{"compound": "bare (-111) surface of monoclinic HfO2", "system": "surface Hf atom (bonded to 6 O, and to Cl of the adsorbate; 0.8 Å below the adsorbate-free surface's top heavy atom; one of 4 alike) beside reacted NbCl5 (split into Cl4Nb (on Hf and O) and Cl (on Hf)), 0.76 nm⁻² coverage", "method": "r²SCAN on r²SCAN+rVV10 geometries", "remark": "other products may be lower", "initial-state Bader charge of Hf (no core hole) [e]": 2.62, "Hf Bader charge (core-hole state, incl. hole charge) [e]": 2.73, "difference between the highest and lowest initial-state Hf 4f7/2 shifts of like atoms [eV]": 0.16}